Relaxed structures from a DFT study of SiO2 (P41212); α-cristobalite structure, in shear on (001) along [010]

They can include metastable forms, forms that only their symmetry keeps from distorting, and reference structures, such as a clean host or a free molecule. Many lattices were held, and may come from another functional.

The crystal (SiO2), relaxed in r2SCAN with its shear strain held at 1.4% and its other strains free:
{"group": "P2_1", "cell": {"a": 4.969, "b": 4.97, "c": 6.901, "beta": 90.8}, "sites": [["O", "2a", 0.0135, 0.3879, 0.0584], ["O", "2a", 0.1381, 0.263, 0.6928], ["O", "2a", 0.3613, 0.7385, 0.1919], ["O", "2a", 0.4888, 0.6106, 0.5567], ["Si", "2a", 0.0521, 0.6966, 0.1252], ["Si", "2a", 0.4451, 0.3034, 0.6248]]}

The crystal (SiO2), relaxed in r2SCAN with its shear strain held at 3.5% and its other strains free:
{"group": "P2_1", "cell": {"a": 4.96, "b": 4.969, "c": 6.9, "beta": 92.01}, "sites": [["O", "2a", 0.0174, 0.3863, 0.0597], ["O", "2a", 0.1363, 0.2625, 0.6926], ["O", "2a", 0.362, 0.7417, 0.1902], ["O", "2a", 0.4884, 0.6095, 0.5548], ["Si", "2a", 0.0507, 0.6965, 0.1253], ["Si", "2a", 0.4425, 0.3035, 0.6244]]}

The crystal (SiO2), relaxed in r2SCAN with its shear strain held at 7% and its other strains free:
{"group": "P2_1", "cell": {"a": 4.948, "b": 4.917, "c": 7.29, "beta": 93.8}, "sites": [["O", "2a", 0.0971, 0.4782, 0.0251], ["O", "2a", 0.2476, 0.8694, 0.2512], ["O", "2a", 0.2527, 0.175, 0.7514], ["O", "2a", 0.4023, 0.4786, 0.4761], ["Si", "2a", 0.0048, 0.2494, 0.8752], ["Si", "2a", 0.4977, 0.2494, 0.6249]]}

The crystal (SiO2), relaxed in r2SCAN with its shear strain held at 2.45% and its other strains free:
{"group": "P2_1", "cell": {"a": 4.964, "b": 4.97, "c": 6.899, "beta": 91.4}, "sites": [["O", "2a", 0.0164, 0.387, 0.0589], ["O", "2a", 0.1371, 0.2617, 0.6924], ["O", "2a", 0.3617, 0.741, 0.1909], ["O", "2a", 0.4876, 0.6102, 0.5556], ["Si", "2a", 0.0515, 0.6965, 0.1253], ["Si", "2a", 0.4437, 0.3035, 0.6246]]}

The crystal (SiO2), relaxed in r2SCAN with its shear strain held at 2.98% and its other strains free:
{"group": "P2_1", "cell": {"a": 4.962, "b": 4.97, "c": 6.9, "beta": 91.71}, "sites": [["O", "2a", 0.0172, 0.3866, 0.0593], ["O", "2a", 0.1367, 0.2619, 0.6925], ["O", "2a", 0.3618, 0.7416, 0.1905], ["O", "2a", 0.4878, 0.6099, 0.5551], ["Si", "2a", 0.051, 0.6965, 0.1253], ["Si", "2a", 0.4431, 0.3035, 0.6245]]}

The crystal (SiO2), relaxed in r2SCAN with its shear strain held at 5.25% and its other strains free:
{"group": "P2_1", "cell": {"a": 4.95, "b": 4.967, "c": 6.907, "beta": 93.01}, "sites": [["O", "2a", 0.0291, 0.3834, 0.0605], ["O", "2a", 0.1368, 0.2546, 0.6925], ["O", "2a", 0.3601, 0.7543, 0.1875], ["O", "2a", 0.4798, 0.6085, 0.5506], ["Si", "2a", 0.0485, 0.6955, 0.125], ["Si", "2a", 0.4414, 0.3037, 0.6246]]}

The crystal (SiO2), relaxed in r2SCAN with its shear strain held at 4.37% and its other strains free:
{"group": "P2_1", "cell": {"a": 4.954, "b": 4.969, "c": 6.903, "beta": 92.5}, "sites": [["O", "2a", 0.0233, 0.3849, 0.06], ["O", "2a", 0.1363, 0.2584, 0.6924], ["O", "2a", 0.3613, 0.7479, 0.1888], ["O", "2a", 0.484, 0.6092, 0.5528], ["Si", "2a", 0.0497, 0.696, 0.1252], ["Si", "2a", 0.4418, 0.3036, 0.6245]]}

The crystal (SiO2), relaxed in r2SCAN with its shear strain held at 6.12% and its other strains free:
{"group": "P2_1", "cell": {"a": 4.944, "b": 4.967, "c": 6.912, "beta": 93.5}, "sites": [["O", "2a", 0.0346, 0.3825, 0.0609], ["O", "2a", 0.1374, 0.2508, 0.6927], ["O", "2a", 0.3588, 0.7607, 0.1863], ["O", "2a", 0.4756, 0.6073, 0.548], ["Si", "2a", 0.0472, 0.6954, 0.1247], ["Si", "2a", 0.4411, 0.3034, 0.6247]]}

The crystal (SiO2), relaxed in r2SCAN with its shear strain held at 6.56% and its other strains free:
{"group": "P2_1", "cell": {"a": 4.945, "b": 4.979, "c": 6.937, "beta": 93.74}, "sites": [["O", "2a", 0.0424, 0.3848, 0.0593], ["O", "2a", 0.1412, 0.2434, 0.6941], ["O", "2a", 0.3544, 0.7719, 0.186], ["O", "2a", 0.4678, 0.6018, 0.5424], ["Si", "2a", 0.0451, 0.6968, 0.1242], ["Si", "2a", 0.4427, 0.3012, 0.6251]]}

The crystal (SiO2), relaxed in PBEsol with its shear strain held at 1.4% and its other strains free:
{"group": "P2_1", "cell": {"a": 5.023, "b": 5.024, "c": 7.003, "beta": 90.8}, "sites": [["O", "2a", 0.0119, 0.3955, 0.0552], ["O", "2a", 0.1458, 0.2616, 0.6961], ["O", "2a", 0.3537, 0.74, 0.1951], ["O", "2a", 0.4902, 0.6029, 0.5533], ["Si", "2a", 0.0476, 0.7011, 0.1252], ["Si", "2a", 0.4496, 0.2989, 0.6248]]}

The crystal (SiO2), relaxed in PBEsol with its shear strain held at 3.5% and its other strains free:
{"group": "P2_1", "cell": {"a": 5.013, "b": 5.025, "c": 7.005, "beta": 92.0}, "sites": [["O", "2a", 0.0217, 0.3931, 0.0562], ["O", "2a", 0.145, 0.2558, 0.6958], ["O", "2a", 0.3534, 0.7502, 0.1923], ["O", "2a", 0.4838, 0.6014, 0.5497], ["Si", "2a", 0.0457, 0.7007, 0.125], ["Si", "2a", 0.4474, 0.2989, 0.6248]]}

The crystal (SiO2), relaxed in PBEsol with its shear strain held at 7% and its other strains free:
{"group": "P2_1", "cell": {"a": 4.99, "b": 4.956, "c": 7.321, "beta": 93.84}, "sites": [["O", "2a", 0.0945, 0.4764, 0.0268], ["O", "2a", 0.2466, 0.8683, 0.2515], ["O", "2a", 0.2535, 0.1786, 0.7518], ["O", "2a", 0.4046, 0.4778, 0.4752], ["Si", "2a", 0.0051, 0.2493, 0.8753], ["Si", "2a", 0.4982, 0.2496, 0.625]]}

The crystal (SiO2), relaxed in PBEsol with its shear strain held at 2.45% and its other strains free:
{"group": "P2_1", "cell": {"a": 5.018, "b": 5.025, "c": 7.004, "beta": 91.4}, "sites": [["O", "2a", 0.0173, 0.3943, 0.0555], ["O", "2a", 0.1456, 0.258, 0.6959], ["O", "2a", 0.3534, 0.7454, 0.1938], ["O", "2a", 0.4866, 0.6024, 0.5516], ["Si", "2a", 0.0465, 0.7009, 0.1251], ["Si", "2a", 0.4486, 0.299, 0.6248]]}

The crystal (SiO2), relaxed in PBEsol with its shear strain held at 2.98% and its other strains free:
{"group": "P2_1", "cell": {"a": 5.015, "b": 5.024, "c": 7.003, "beta": 91.71}, "sites": [["O", "2a", 0.0191, 0.3936, 0.0559], ["O", "2a", 0.1451, 0.2572, 0.6957], ["O", "2a", 0.3536, 0.7473, 0.1931], ["O", "2a", 0.4855, 0.6022, 0.5509], ["Si", "2a", 0.0462, 0.7007, 0.1251], ["Si", "2a", 0.4479, 0.299, 0.6247]]}

The crystal (SiO2), relaxed in PBEsol with its shear strain held at 4.37% and its other strains free:
{"group": "P2_1", "cell": {"a": 5.01, "b": 5.032, "c": 7.024, "beta": 92.5}, "sites": [["O", "2a", 0.0335, 0.3936, 0.055], ["O", "2a", 0.1484, 0.2454, 0.6967], ["O", "2a", 0.3493, 0.7649, 0.1911], ["O", "2a", 0.4729, 0.5974, 0.544], ["Si", "2a", 0.0432, 0.7013, 0.1245], ["Si", "2a", 0.4484, 0.2975, 0.6252]]}

The crystal (SiO2), relaxed in RPBE with the lattice free:
{"group": "P4_12_12", "cell": {"a": 5.134, "c": 7.18}, "sites": [["O", "8b", 0.0862, 0.2424, 0.8292], ["Si", "4a", 0.2099, 0.7901, 0.25]]}

The crystal (SiO2), relaxed in RPBE with its shear strain held at 1.4% and its other strains free:
{"group": "P2_1", "cell": {"a": 5.133, "b": 5.134, "c": 7.18, "beta": 90.8}, "sites": [["O", "2a", 0.0085, 0.4129, 0.0468], ["O", "2a", 0.1632, 0.2584, 0.7045], ["O", "2a", 0.3364, 0.7433, 0.2036], ["O", "2a", 0.4933, 0.5855, 0.5449], ["Si", "2a", 0.0389, 0.7098, 0.1251], ["Si", "2a", 0.4583, 0.2902, 0.6249]]}

The crystal (SiO2), relaxed in RPBE with its shear strain held at 3.5% and its other strains free:
{"group": "P2_1", "cell": {"a": 5.08, "b": 5.07, "c": 7.405, "beta": 91.94}, "sites": [["O", "2a", 0.0857, 0.4845, 0.0159], ["O", "2a", 0.2448, 0.8486, 0.252], ["O", "2a", 0.2554, 0.1756, 0.7522], ["O", "2a", 0.413, 0.4919, 0.4894], ["Si", "2a", 0.0044, 0.2479, 0.8751], ["Si", "2a", 0.4994, 0.7515, 0.375]]}

The crystal (SiO2), relaxed in RPBE with its shear strain held at 2.45% and its other strains free:
{"group": "P2_1", "cell": {"a": 5.126, "b": 5.131, "c": 7.178, "beta": 91.4}, "sites": [["O", "2a", 0.0103, 0.4116, 0.0477], ["O", "2a", 0.1619, 0.2583, 0.7043], ["O", "2a", 0.3375, 0.7449, 0.2024], ["O", "2a", 0.4929, 0.5852, 0.5441], ["Si", "2a", 0.0384, 0.7096, 0.1251], ["Si", "2a", 0.4567, 0.2904, 0.6248]]}

The crystal (SiO2), relaxed in RPBE with its shear strain held at 1.92% and its other strains free:
{"group": "P2_1", "cell": {"a": 5.129, "b": 5.132, "c": 7.179, "beta": 91.1}, "sites": [["O", "2a", 0.0095, 0.4122, 0.0473], ["O", "2a", 0.1625, 0.2583, 0.7044], ["O", "2a", 0.3371, 0.7442, 0.2029], ["O", "2a", 0.493, 0.5853, 0.5445], ["Si", "2a", 0.0387, 0.7097, 0.1251], ["Si", "2a", 0.4574, 0.2903, 0.6249]]}

The crystal (SiO2), relaxed in RPBE with its shear strain held at 2.72% and its other strains free:
{"group": "P2_1", "cell": {"a": 5.127, "b": 5.13, "c": 7.182, "beta": 91.56}, "sites": [["O", "2a", 0.0173, 0.4102, 0.0478], ["O", "2a", 0.1637, 0.2521, 0.7045], ["O", "2a", 0.3355, 0.7529, 0.2018], ["O", "2a", 0.4863, 0.5851, 0.5424], ["Si", "2a", 0.0373, 0.7092, 0.1249], ["Si", "2a", 0.4573, 0.2905, 0.625]]}
